Calculated properties

We ran DFT-r2SCAN on trigonal YScNpO₆ in P3̄1c, #163 and found that its enthalpy of formation is -3.5 eV/atom.